- Sn3GeSi (R3m, rhombohedral): PBEsol lowest ω_opt(Γ) (< 0 if imaginary) 28.55 cm⁻¹
- RbKF2 (Fm-3m): PBEsol formation enthalpy -2.64 eV atom⁻¹